AgSbBr4 [P2/m], ultrathin sheet, 2 layers
functional: PBE0@PBE
conduction band minimum below the vacuum level: 4.05 eV

alpha-gallium oxide, neutral V(Ga) center, 40-atom cell
functional: DFT-PBEsol
net spin magnetisation per cell: 3 μ_B
maximum site-projected spin moment: 0.255 μ_B

Hf4C3N [R-3m]
functional: DFT (LDA)
remark: doubtful: it includes the strain energy of another functional's geometry
formation enthalpy: -1.31 eV atom⁻¹

Li5In4 [P-3m1], (0001) surface, 8.8 Å film
functional: DFT (LDA)
work function Φ: 3.07 eV

ZrTi2S6 [P-3m1], neutral V(S) center (site 1 of 3), 36-atom cell
functional: DFT (LDA)
remark: doubtful
net spin magnetisation per cell: 0.456 μ_B
maximum site-projected spin moment: 0.043 μ_B

HfSeTe, As(Te) center in a sheet, 25% As
functional: WC
remark: doubtful
work function Φ: 5.36 eV

Nb4C3N [Fmm2], neutral V(C) center (site 1 of 2), 24-atom cell
functional: SCAN
DOS near EF (about ±0.4 eV): 0.560 states/eV per atom

Pd3In [Pm-3m], (111) surface, 6.8 Å film
functional: DFT-r2SCAN
work function Φ: 4.70 eV

In6PNAs2Sb2 [Cm]
functional: vdW-DF
formation enthalpy: -0.08 eV atom⁻¹

In2Ag [P-3m1], (10-11) surface, 13.4 Å film
functional: DFT-PBE
surface energy per unit area: 0.52 J/m²

PbSnIn2 [I-42d]
functional: DFT-r2SCAN
DOS near EF (about ±0.4 eV): 0.504 states/eV per atom

ScAl3O6 [Cm], neutral O vacancy (next to 2 Al and 1 Sc), 30-atom cell, from the pure elements
functional: DFT-PBE
ΔEf: 6.10 eV

CdZn2O3 [Imm2]
functional: SevenNet-0 (machine-learned potential)
average volume per atom: 13.8 Å3/atom

wurtzite cadmium telluride [P6_3mc], (10-10) surface, 4.0 Å film
functional: HSE06@PBE
conduction band minimum below the vacuum level: 3.45 eV
measured: CdTe (F-43m): electron affinity 4.28 eV (p-type)

WReMoS6, sheet
functional: DFT-r2SCAN
remark: doubtful: it includes the strain energy of another functional's geometry
mixing energy relative to isostructural WMo2S6 and WRe2S6 sheets: -1.959 meV atom⁻¹

manganese sulfide [Cmc2_1]
functional: DFT-HSE06
calculated max. energy gap near EF: 3.709 eV
calculated E_gap (HOMO-LUMO): 3.709 eV
maximum site-projected spin moment: 4.209 μ_B
measured: MnS (α, Fm-3m): ordered moment 5 μB (for Mn, low temperature, neutron diffraction)

orthorhombic tungsten diphosphide, (010) surface, 22.4 Å film
functional: RPBE
work function Φ: 4.88 eV

AlGa2PAs2 [I-4m2], (100) surface, 5.9 Å film
functional: revPBE+D3
calculated electronic band gap: 0.28 eV

B2 ruthenium aluminide, (110) surface, 12.6 Å film
functional: WC
DOS near EF (about ±0.2 eV): 0.929 states/eV per atom

Al12MoNb2Ta [Pmmm]
functional: rev-vdW-DF2
DOS near EF (about ±0.4 eV): 0.257 states/eV per atom

C54 titanium disilicide, (100) surface, 4.8 Å film
functional: DFT-PBE
mean NN distance: 2.465 Å
slab thickness between the outermost nuclei: 3.472 Å
minimum atomic pair distance r_min: 2.442 Å

PdPtTe4 [P2_1/c]
functional: DFT-r2SCAN
remark: doubtful: it includes the strain energy of another functional's geometry
formation enthalpy: -0.28 eV atom⁻¹

In2AlYN4 [Cmmm]
functional: DFT-PBE
bulk modulus B0: 172 GPa

NiFeSi2 [P2_1]
functional: PET-OMat-S (machine-learned potential)
bulk modulus B0: 206 GPa